Within r²SCAN+U, Cl5 Na2 Pu1 (Cmcm) is found to have a sodium electric field gradient (V<sub>zz</sub>) of 0.133 ×10²¹ V/m², an asymmetry parameter η of the Na EFG tensor of 0.97, a Na NQCC (absolute value) of 0.334 MHz and a max. NQR freq. (Na) of 0.192 MHz.